First-principles data

Within r2SCAN on r2SCAN+rVV10 geometries, an O atom (bonded to H and C, and to Ru of the surface) of intact adsorbed EtCOOH on clean (110) surface of RuAl (surface concentration Γ = 1.00 nm⁻²) is found to have a Bader charge of O (ground state) of -1.14 e, a Bader charge of O (with the core hole, counting its charge) of -0.75 e and an adsorbate's gain of Bader electrons with the core hole (which overstates the charge transfer) of 0.57.
the Mo2N(001) slab (β phase, Mo/N termination) with Mo(HCl)(NH2)Cl2 adsorbed was studied in RPBE//rev-vdW-DF2 (remark: the same calculation in rev-vdW-DF2 missed its lab check; some starts fell apart, so it may be short-lived), where its formation energy (against Mo(s), HCl(g), NH3(g) and H2(g)) equals -2.52 eV.
the gas-phase dissociation MgCp(NCO)⁻ → Mg(NCO)⁻ + Cp was studied in ωB97M-V//ωB97X-D3(BJ) (remark: not checked against measurements), where its dissociation energy at 0 K equals 2.25 eV.
Within r2SCAN, an In atom (neighbours O at 2.09, 2.09, 2.13, 2.20, 2.37 and 2.38 Å; nearest metal Ga at 3.25 Å; 2.84 Å from the defect) at interstitial H (charge 0; as H on metal; nearest metals In at 2.1 Å, Ga at 2.7 Å, In at 2.8 Å, In at 3.2 Å and Ga at 3.2 Å) in amorphous In-Ga-O with In:Ga = 2:1 (remark: a learned potential made the glass; the structure isn't a minimum in HSE06; this form is never the stable one in HSE06) is found to have a net s spin on the atom (in its PAW sphere) of -0.002 electrons, a net p spin on the atom (in its PAW sphere) of 0.000 electrons and a net d spin on the atom (in its PAW sphere) of 0.002 electrons.
Within scalar-relativistic ωB97M-V, the magnesium–tin neutral-atom pair in isolation (most stable electronic state found within the spin-unrestricted approach) (remark: unlike r2SCAN's) is found to have a net number of unpaired spins (0.9 Å apart) of 0.00.
Within rev-vdW-DF2, H adatom on Mo(110) precovered with 11.4 O atoms per nm² (1.75 nm² surface supercell) (remark: the layer has a lower arrangement that the search missed) is found to have a shortest bond from adsorbate H to surface Mo of 1.89 Å.
Within r2SCAN, a Ga atom (neighbours O at 1.82, 1.86 and 1.94 Å; nearest metal Zn at 2.96 Å; 1.9 Å from the defect) with the most spin in its sphere at an O vacancy (charge +1; the missing O was bonded to 2 Ga and 1 Zn; nearest metals Ga at 1.9 Å, Zn at 2.0 Å, Ga at 2.2 Å, Ga at 3.2 Å and Ga at 3.5 Å) in amorphous Ga-Zn-O with Ga:Zn = 2:1 (remark: not checked against measurements; a learned potential made the glass; this method's Ga and In couplings were 30 to 70% too small in two measured radicals; the isotropic part lacks core polarization; this form is never the stable one in HSE06) is found to have an isotropic ⁶⁹Ga hyperfine coupling of 2748 MHz, a principal ⁶⁹Ga hyperfine value (smallest in size) of 2670 MHz, a principal ⁶⁹Ga hyperfine value (middle in size) of 2672 MHz and a principal ⁶⁹Ga hyperfine value (largest in size) of 2902 MHz.
the product complex for H2O + Si(OCH3)(OSiH3)3 → Si(OH)(OSiH3)3 + CH3OH in the gas phase (singlet; second reactant: a molecular model of a methoxy group; surface modeled: silica) was studied in PBE0-D3(BJ)//ωB97X-D3(BJ) (remark: not checked against measurements), where its enthalpy at 298 K relative to the separated reactants equals -26.3 kJ/mol.
SnI4 adsorbed on the hydroxylated (0001) surface of α-Al2O3, with 15.3 bridging OH groups per nm² (molecular adsorbate, areal density 0.73 nm⁻²) was studied in HSE06-D3//r2SCAN+rVV10 (remark: not checked against measurements), where its adsorption energy (negative if bound) equals -1.00 eV.
Within r2SCAN+rVV10, Ta-alloyed Cu(111), with a top-layer Ta fraction of 0.25 (remark: the added element's arrangement is assumed) is found to have a d-band centre of top-layer Cu relative to the Fermi level of -3.51 eV and a d-band centre of top-layer Ta relative to the Fermi level of -0.45 eV.
Lanthanum at the zirconium position in m-zirconia (charge +1, spin 1, about C1 symmetry, nucleus: Zr with 7 O at 2.05 to 2.21 Å, 2.05 Å from the atom with the most spin) was studied in PBEsol on HSE06 geometries (remark: a lower, rearranged state exists; the isotropic part is numerically unsure by about 3 MHz; the isotropic part lacks core polarization), where its isotropic ⁹¹Zr hyperfine coupling a equals 5.50 MHz.
An In atom (bonded to 5 O and 1 H; to 6 O without the defect; 2.25 Å from the defect) at an O vacancy holding two H (charge +2; as one H on metal and a hydroxyl; the missing O was bonded to 1 In and 2 Zn; nearest metals Zn at 1.9 Å, In at 2.2 Å, Zn at 2.4 Å, In at 3.1 Å and Zn at 3.6 Å) in amorphous In-Ga-Zn-O (In:Ga:Zn = 2:1:3) was studied in r2SCAN (remark: not checked against measurements; a learned potential made the glass; without the cell's charged background, about 0.2 eV higher per unit of positive charge; with the core hole its sign may differ), where its initial-state In 1s binding-energy shift (relative to its element's mean in the defect-free film) equals 0.64 eV and its initial-state In 1s binding-energy shift (relative to the same atom without the defect) equals 0.61 eV.
The etch step (*Ge)2(*GeCl)SiCl + HCl(g) → (*Ge)(*GeCl)SiCl2 + *GeH (HCl breaking the Si-Ge back bond; Ge in place of three of the site's Si neighbours) on Cl-terminated Si(100)-(2×1) (one Cl per dimer atom) (1.18 nm² supercell) was studied in rev-vdW-DF2//r2SCAN+rVV10 (remark: not checked against measurements), where its adsorption energy before reaction (negative if bound) equals -0.17 eV and its reaction energy (from the separated reactants to the product) equals 0.22 eV.
Within PBE0-D3(BJ)/SMD//B3LYP-D4, the aqueous cleavage of the Ge-F bond of [GeF5-F]²⁻ by acid hydrolysis with H3O⁺ (extra explicit H2O: 3, etchant: 1 mol/L, mechanism: dissociative) (remark: this method missed its lab check; the change with temperature is unreliable) is found to have a log10 of the Eyring rate per bond in s⁻¹ (80 °C, 1 mol/L of etchant) of 2.8 and a log10 of the Eyring rate per bond in s⁻¹ (160 °C, 1 mol/L of etchant) of 3.0.
Within r2SCAN+rVV10, a vacuum-separated HfO2 (001) slab containing 4 cation planes and constructed from the non-centrosymmetric orthorhombic structure (space group Pca2_1) (polar along c, F⁻ addition (positive face) paired with O-to-F exchange (negative face), 1 of each per cell, in-plane area 26 Å²) (remark: not checked against measurements) is found to have a surface energy (mean of both faces, relative to the crystal and free HF and H2O at 0 K) of 1.36 J/m2, an energy relative to the bulk monoclinic (P21/c) phase and free HF and H2O at 0 K of 600.1 meV per cation, an energy of the crystal that it was cut from relative to the bulk monoclinic (P21/c) phase of 44.8 meV per cation and a vacuum level at the polarization's positive face minus that at its negative face of -1.09 eV.
Arsenic at the silicon position in FeSi-type ruthenium monosilicide was studied in DD-RSH-CAM (remark: a further charge may be stable; this method missed its lab check), where its highest stable charge equals 1 e and its lowest stable charge equals 0.00 e.
Within rev-vdW-DF2, the band of the antisymmetric Si-O stretch of O bonded to two Si (one mode per cell) at the reacting site after the step O-H* + SiMe3(OEt) → O-SiMe3* + EtOH on OH-terminated amorphous SiO2 (4.1 OH nm⁻²) (1.5 nm² supercell) (remark: such values missed their lab check in r2SCAN+rVV10; one small patch, and a learned potential made the glass; the product may have lower forms) is found to have a harmonic wavenumber of 1011 cm-1.
orthorhombic CoWB in Pnma (geometry optimized at the r²SCAN level, axis convention b < a < c) was studied in LAK, where its product ρλ of resistivity and mean free path (constant mean free path, along a) equals 53.0 ×10⁻¹⁶ Ω m², its product ρλ of resistivity and mean free path (constant mean free path, along b) equals 27.1 ×10⁻¹⁶ Ω m², its product ρλ of resistivity and mean free path (constant mean free path, along c) equals 45.6 ×10⁻¹⁶ Ω m² and its product ρλ of resistivity and mean free path (constant mean free path, from the conductivity's mean over directions) equals 38.6 ×10⁻¹⁶ Ω m².
Mo(CO)6 adsorbed on a full inhibitor layer of acetylacetone (enol) (bound by Hacac + NH2* → C5H7O2* + NH3; 3.4 per nm²), less one molecule per cell, on amorphous Si3N4 with 4.3 NH2 and 4.3 NH per nm² (1.16 nm² cell) was studied in transition-state theory on optB88-vdW//r2SCAN+rVV10 (remark: not checked against measurements; one patch of a glass that a learned potential made; the slab has a lower form; with estimated vibrations), where its Arrhenius activation energy of molecular desorption (250 °C) equals 0.77 eV, its log10 of the rate constant of molecular desorption in s⁻¹ (150 °C) equals 7.2, its log10 of the rate constant of molecular desorption in s⁻¹ (250 °C) equals 9.0 and its log10 of the rate constant of molecular desorption in s⁻¹ (350 °C) equals 10.2.
Within RPBE//rev-vdW-DF2, Si3H8(ads) on CoSi(100) with Co/Si termination (remark: the same calculation in rev-vdW-DF2 missed its lab check; an adsorbate has partly split; some starts fell apart, so it may be short-lived) is found to have an adsorption energy (negative if bound) of -2.10 eV and a formation energy (against SiH4(g) and H2(g)) of -1.90 eV.
Within transition-state theory on ωB97M-V//r2SCAN+rVV10, the reaction NH2* + H* → NH3(g) (recombinative desorption) at an adatom and the nearest rest atom (N-H and Ga-NH2) on otherwise H-covered GaN(0001)-2×2 with N adatoms (1.05 nm² cell) (remark: r2SCAN+rVV10 missed its lab check on barriers; the products lie above the transition state) is found to have a log10 of the rate constant of crossing the barrier in s⁻¹ (700 °C) of 2.0, a log10 of the rate constant of crossing the barrier in s⁻¹ (900 °C) of 3.8 and a log10 of the rate constant of crossing the barrier in s⁻¹ (1100 °C) of 5.0.
the reaction RhCp(CO)2* → Rh(cyclo[CCHCHCHCH])(CO)2* + H* on Rh(111) precovered with 5.1 O per nm² (1.57 nm² surface supercell) was studied in r2SCAN+rVV10//rev-vdW-DF2 (remark: the same calculation in rev-vdW-DF2 missed its lab check on clean surfaces' barriers; the slab's lower magnetic state isn't used), where its activation barrier from the adsorbed reactant equals 1.18 eV, its energy of the transition state relative to the gas-phase reactant equals -2.03 eV and its energy of the transition state less that on the clean surface, both relative to the gas equals 1.17 eV.
Within r2SCAN, an interstitial molybdenum atom in tetragonal perovskite barium titanate (remark: the perfect host is probably unstable at 0 K; the spin is unsure; a lower state may be missing) is found to have a unpaired electrons (charge +6) of 0.0, a unpaired electrons (charge +5) of 1, a unpaired electrons (charge +4) of 2, a unpaired electrons (charge +3) of 3, a unpaired electrons (charge +2) of 4 and a unpaired electrons (charge +1) of 3.
gaseous GeMe2I2 (name: diiododimethylgermane) was studied in ωB97M-V//ωB97X-D3(BJ) (remark: not checked against measurements), where its vertical ionization energy equals 9.12 eV, its adiabatic ionization energy (the cation is rearranged) equals 8.72 eV and its adiabatic electron affinity equals 1.28 eV.
the reaction AlH3Cl* → AlH2Cl* + H* on Al/Rh-terminated RhAl(110) was studied in rev-vdW-DF2 (remark: this method missed its lab check), where its activation barrier from the adsorbed reactant equals 0.06 eV.
Within r2SCAN on r2SCAN+rVV10 geometries, one CO molecule in hydrogenated amorphous silicon, with 10% H (modelled as H12Si108) (at one cell's lowest site, centred 2.34 Å from the nearest atom of the undisturbed glass, closest contact C to H 2.35 Å) (remark: not checked against measurements; a learned potential made the glass; for the intact gas, which may also react with the glass) is found to have a solution energy (from the free gas, negative if bound) of 0.22 eV.
Within r2SCAN+rVV10, acetylacetone (enol) adsorbed on bare β-Ga2O3(010) (molecular adsorbate, areal density 0.73 nm⁻²) (remark: the surface is metastable, as it has a lower form; at best metastable, as a reacted form is lower in r2SCAN+rVV10; a bond of the surface opens) is found to have a deformation energy of the surface of 2.94 eV, a deformation energy of the adsorbate of 3.36 eV, an interaction energy of the deformed adsorbate and surface of -8.59 eV and a nonlocal dispersion term of the adsorption energy of -0.49 eV.
Within PBE0-D3(BJ), the gas-phase reaction BMe2(OtBu) → BMe(OtBu) + Me (remark: not checked against measurements) is found to have a bond dissociation enthalpy at 298 K of 403.6 kJ/mol and a reaction entropy at 298 K and 1 bar of 167 J/(mol K).
A Zn atom (bonded to 4 O; to 5 O without the defect; 2.42 Å from the defect) at an O vacancy (charge 0; the missing O was bonded to 1 In, 1 Ga and 1 Zn; nearest metals Ga at 1.8 Å, In at 2.1 Å, Zn at 2.4 Å, Ga at 2.8 Å and Ga at 3.2 Å) in amorphous InGaZnO4 (a-InGaZnO4) was studied in r2SCAN (remark: such values missed their lab check; a learned potential made the glass; it may ionize in a larger cell), where its quadrupole coupling C_Q of ⁶⁷Zn equals 41.7 MHz and its field-gradient asymmetry η equals 0.13.
cation-deficient wurtzite Al0.67Sc0.33N with 2.08% of cation sites vacant to compensate Si on 6.25% of cation sites (σ = 0, monodomain, single SQS configuration, Al28Sc16Si3N48) was studied in LDA (remark: not checked against measurements), where its elastic constant C11 equals 301 GPa, its elastic constant C12 equals 150 GPa, its elastic constant C13 equals 130 GPa, its elastic constant C33 equals 183 GPa and its elastic constant C44 equals 92 GPa.
Within HSE06 on r2SCAN geometries, a Zn atom (bonded to 5 O at 2.01 to 2.33 Å) in amorphous In-Zn-O with In:Zn = 1:5 (defect-free, melt-quenched sample 2) (remark: such values missed their lab check; a learned potential made the glass) is found to have a quadrupole coupling C_Q of ⁶⁷Zn of -11.3 MHz.
gaseous IrMeCl (name: chloro(methyl)iridium) was studied in CCSD(T)//ωB97X-D3(BJ) (remark: not checked against measurements; a ground state's spin is unsure; not a one-electron transition, so may not be a spectrum's first strong band), where its vertical ionization energy equals 8.79 eV.